Crystal; Space group; Functional; Shear elastic modulus [GPa]; Young's modulus of elasticity [GPa]
Ca2Be4Ge3B6; P4/mmm, no. 123; PBE; 52; 132
SrPt2Zn3; P6/mmm, no. 191; r²SCAN; 41; 109